Calculated properties

WC+SOC run on Al1 As2 B3 P2 [P3m1], -2% (0001) biaxial strain finished: electronic DOS in a window of about ±0.2 eV centered on the Fermi energy = 0.221 states/eV per atom
r2SCAN+rVV10 run on TaAu2 [I4/mmm] finished: electronic DOS in a window of about ±0.2 eV centered on the Fermi energy = 0.607 states/eV per atom, ⟨vF⟩ = 4.215 10⁵ m/s